RPBE//r2SCAN+rVV10 gives the reaction O-H* + Ge(OMe)4 → O-Ge(OMe)3* + MeOH (first ligand exchange) on α-cristobalite SiO<sub>2</sub>(101) with a single-silanol density of 4.9 nm⁻² (calculated in a cell of 1.63 square nanometers) (remark: not checked against measurements) an adsorption energy E<sub>ads</sub> of the reactant (negative = exothermic) of -0.08 eV, a reaction energy from separated reactants to separated products of -0.07 eV, an energy of reaction ΔE<sub>r</sub> at the most favourable site studied (reactants and products both separated) of -0.13 eV, an E(adsorbed products before desorption) − E(separated reactants) of -0.18 eV and an energy of desorption of the volatile reaction product of 0.11 eV. rev-vdW-DF2 gives the band of the Ir-C stretch of CH3 bonded to Al and Ir (one mode per cell) at the reacting site before the step Cl* + AlMe2* → AlMe2Cl (earlier: AlMe2Cl monomer dissociates at its bond to Cl) on adsorbate-free Ir(111) (cell covering 1.0 square nanometres) (remark: not checked against measurements) an out-of-plane IR intensity per cell of 0.4 km/mol. r2SCAN-D4//ωB97X-D3(BJ) predicts that the pre-reaction complex of the gas-phase ligand exchange RuCl₄ + SiH(CH₃)₃ → RuHCl₃ + SiCl(CH₃)₃ (spin multiplicity 1) (remark: not checked against measurements; a ground state's spin is unsure) has a ΔH(298 K) relative to separated reactants of -46.7 kJ/mol. rev-vdW-DF2 gives the band of the bend of OH bonded to two Al (mixed with the Mo-F stretch of F bonded to Mo; the 4th highest in wavenumber of 4 such; one mode per cell) at the reacting site after the step O-H* + MoF6 → O-MoF5* + HF on hydroxylated α-Al2O3(0001), with 15.3 bridging OH per nm² (1.4 nm² cell) (remark: not checked against measurements; the product may have lower forms; less sure, as it couples to atoms that were held) an out-of-plane IR intensity per cell of 2.8 km/mol. DFT-r2SCAN predicts that Sb on N's site in wurtzite AlN in P63mc (net spin 2 μB at charge +2 and 1 μB at charge +1) (remark: the spin is unsure; this method missed its lab check) has a double donor level (+2/+1) above E<sub>v</sub> of 0.94 eV and a double donor level (+2/+1) below E<sub>c</sub> of 3.97 eV. HSE06 ΔSCF on r2SCAN geometries gives the (H<sub>i</sub>–La<sub>Zr</sub>) defect complex in HZO (HfZrO<sub>4</sub>) in Pc (polar orthorhombic phase, Hf and Zr in alternate (001) planes, charge 0, atom: Hf with 7 O at 2.02 to 2.29 Å, 3.8 Å from the defect) (remark: such values missed their lab check, which had only other elements; the frozen core may make Hf's shifts 10 to 20% too large) an E<sub>B</sub>(Hf 4f) − E<sub>B</sub>(Hf 4f, perfect crystal) of -0.15 eV. optB88-vdW//rev-vdW-DF2 predicts that SiH<sub>2</sub>Cl<sub>2</sub>* → SiH<sub>2</sub>Cl* + Cl* on Si-terminated PtSi(011) (b < a < c) with 5.1 F nm⁻² preadsorbed (1.58 nm² of surface per periodic cell) (remark: not checked against measurements; the surface itself rearranges; the layer rearranges into a higher form than its reference, and a lower one may exist) has a surface reaction energy ΔE, each adsorbate in its own cell of 0.79 eV. DFT-HSE06 predicts that the (V<sub>O</sub>–Si<sub>Y</sub>) defect complex in cubic yttrium oxide in Ia-3 (charge 0, spin 1/2, on the Y site with 6 O at a mean 2.28 Å, about C1 symmetry, nucleus: Y with 5 O at 2.14 to 2.36 Å, 3.83 Å from the atom with the most spin) (remark: this charge is never the stable one; the isotropic part lacks core polarization) has an isotropic HFCC of ⁸⁹Y of -10.7 MHz and an anisotropic ⁸⁹Y hyperfine parameter b (A∥ = a + 2b) of -1.35 MHz. LAK on r2SCAN geometries gives an O atom (bonded to 2 Ga and 1 Zn; 3.63 Å from the defect) at an O vacancy holding one H (charge +1; as H on metal; the missing O was bonded to 3 Ga; nearest metals Ga at 1.7 Å, Ga at 2.1 Å, Ga at 3.0 Å, Ga at 3.0 Å and Zn at 3.1 Å) in gallium zinc oxide (amorphous, 2 Ga per 1 Zn) (remark: such values missed their lab check; a learned potential made the glass) a ¹⁷O C_Q of 4.66 MHz. PBEsol ΔSCF on r2SCAN+rVV10 geometries predicts that a C atom (in C2H5; bonded to 3 H and C; 2.4 Å above the adsorbate-free surface's top heavy atom) of reacted AlEt3 (split into C2H5Al (on Ga and N) and 2 × C2H5 (on Ga)) on bare GaN(10-10) (coverage 1.01 per nm²) (remark: its lab check passed, but had no case like this; other products may be lower) has a C 1s core-level binding energy (CLBE, from the surface's pre-adsorption vacuum level, aligned to one measured peak) of 289.50 eV. DFT-HSE06 gives the Al<sub>2</sub>O<sub>3</sub>/4H-SiC(0001) interface with one nearby Si atom replaced by C (in 4H-SiC at a depth of 0.6 Å from its C-face (000-1) interface with Al<sub>2</sub>O<sub>3</sub> (no. 2), 4 C in the site's first shell) (remark: one site in one model; shallow levels aren't counted; includes a wider rearrangement of the stack) a most stable defect charge state at the valence-band edge of 4H-SiC of 2 e and a stable charge state for E<sub>F</sub> at the 4H-SiC conduction band minimum of -2 e. r2SCAN+rVV10 predicts that the reaction B-N + H2S → B-SH + H-N of one molecule with one B-N bond in trigonally bonded (sp²) a-BN (for one 1.42 Å B–N linkage taken as typical, its target B having 3 bonds to N and its leaving N bridging 3 B at 102° and 115° to the linkage, with the molecule at the site before reaction) (remark: the glass is a bond-switching model) has a leaving-group distance d(B–N_lg) at the attacked B of 1.42 Å, a B–S_mol distance at the attacked B of 3.87 Å, an internuclear distance r from the transferred H to the S of the attacking molecule of 1.35 Å and a leaving N–transferred H separation of 3.07 Å. ωB97M-V/SMD//B3LYP-D4 with 12 explicit outer waters and a learned potential's vibrations gives the aqueous conversion of [Pd(C2H6NO)(H2O)2]⁺ (square planar, singlet, ligand bound by 1 alcohol O and 1 amine N) to [Pd(C2H7NO)(OH)(H2O)]⁺ (square planar, singlet, ligand bound by 1 alcohol OH and 1 amine N, protonated at coordinated alcohol O) (balanced by liquid water; ligand, in any protonation state: ethanolamine) (remark: not checked against measurements; unsure by about 10 kJ/mol) a Gibbs energy change under standard-state conditions at 25 °C of 7.0 kJ/mol. RPBE//rev-vdW-DF2 predicts that the reaction HfCp(NH)Cl2* → HfCpNCl2* + H* on Hf/N-terminated HfN(100) (remark: the barrier may be too low, as DFT didn't follow the whole path) has an activation energy from the adsorbed reactant of 1.07 eV. DD-PBE0 on r2SCAN geometries predicts that Sn interstitial in a-La<sub>2</sub>O<sub>3</sub> (ground-state site in each structural model, averaged over models) (remark: not checked against measurements; a learned potential made the glass; this method may prefer other sites) has a transition level (+4/+2) above E<sub>v</sub> of 2.40 eV and a transition level (+2/0) above E<sub>v</sub> of 3.99 eV. DFT-r2SCAN predicts that a Zn atom (bonded to 5 O; to 4 O without the defect; 2.64 Å from the defect) at interstitial H (charge -1; as a hydroxyl; nearest metals Zn at 2.4 Å, Ga at 2.4 Å, Zn at 2.4 Å, Zn at 2.6 Å and Ga at 3.2 Å) in gallium zinc oxide (amorphous, 1 Ga per 1 Zn) (remark: such values missed their lab check; a learned potential made the glass; metals trap two of the electrons; includes a lasting rearrangement of the glass; the sign means little, as η is near 1) has a nuclear quadrupole coupling constant C_Q of ⁶⁷Zn of 15.4 MHz and an electric field gradient asymmetry parameter of 0.93.